With transition-state theory on r2SCAN+rVV10, we obtain for the reaction Si-O + HF → Si-F + H-O of one molecule with one Si-O bond in bond-switching model of amorphous SiO2 at normal density (one scissile bond of 1.62 Å selected for a low-lying transition state, with 4 O around the target Si and 2 Si around the leaving O, whose other bond is at 122° to it) (remark: not checked against measurements; the glass is a bond-switching model; the attacked bond doesn't fully break; no tunnelling or back reaction) a pre-exponential factor including the ZPE term at 900 °C (log10 of the value in s⁻¹) of 12.4.

Calculations on the reaction Si-C + NH3 → Si-NH2 + H-C of one molecule with one Si-C bond in non-crystalline SiCN hydrogenated to 39 at.% H (cell formula Si36N22C28H54) (single site selected for a low product, r(Si–C) = 1.89 Å, 1 H + 1 N + 2 C on the attacked Si, 1 H + 3 Si on the leaving C, angles to the bond 90°/110°/146°) with transition-state theory on r2SCAN+rVV10 (remark: not checked against measurements; the glass is a bond-switching model; rough, as the saddle's unstable mode wasn't resolved; no tunnelling or back reaction) yield a pre-exponential factor including the ZPE term at 900 °C (log10 of the value in s⁻¹) of 9.8.

With transition-state theory on r2SCAN+rVV10, we obtain for the reaction P=O + NH3 → P(NH2)-OH of one molecule with one P=O bond in B- and P-doped silica glass with B:P:Si = 3:2:14 (simulated as Si28B6P4O75) (at one 1.45 Å bond picked for a low transition state, with the attacked P bonded to O at 1.45, O at 1.56, O at 1.57 and O at 1.58 Å, and the double bond's O to P at 1.45 Å, the 2nd of 2 such) (remark: not checked against measurements; the glass is a bond-switching model; no tunnelling or back reaction) a pre-exponential factor including the ZPE term at 900 °C (log10 of the value in s⁻¹) of 11.6.

With transition-state theory on r2SCAN+rVV10, we obtain for the reaction Si-O + HBr → Si-Br + H-O of one molecule with one Si-O bond in Si32P4O74 model of phosphosilicate glass with one phosphorus atom per eight silicon atoms (one site picked for a low-lying product, d(Si–O) = 1.63 Å, ∠Si–O–Si = 137°, attacked Si bound to 4 O, leaving O to 2 Si) (remark: not checked against measurements; the glass is a bond-switching model; rough, as the saddle's unstable mode wasn't resolved; no tunnelling or back reaction) a pre-exponential factor including the ZPE term at 25 °C (log10 of the value in s⁻¹) of 9.9, a log10 of the rate constant in s⁻¹ from the pre-reaction complex at 400 °C of -9.7, a log₁₀ k_eff (effective rate per bond in s⁻¹, equilibrium with 1 bar gas, 400 °C) of -12.7, a pre-exponential factor including the ZPE term at 400 °C (log10 of the value in s⁻¹) of 10.3, a log10 of the rate constant in s⁻¹ from the pre-reaction complex at 900 °C of -1.1 and a log₁₀ k_eff (effective rate per bond in s⁻¹, equilibrium with 1 bar gas, 900 °C) of -5.2.